Crystal & Symmetry & Case & Theory & Bulk elastic modulus [GPa] \\
\hline
Au$_{5}$NiSb & P4/mmm, No. 123 & on the lattice of Au5NiAs & HSE06 & 148 \\
K2MgCoH6 & P-3m1 & - & r²SCAN & 23 \\